Computed values

Q: What does DFT-HSE06 give for a neutral Sc antisite on the Ni site in ScCo<sub>2</sub>NiC [P4/mmm] (30-atom cell, from the pure elements) (remark: doubtful: it includes the strain energy of another functional's geometry)?
A: The E<sub>form</sub> is 0.14 eV.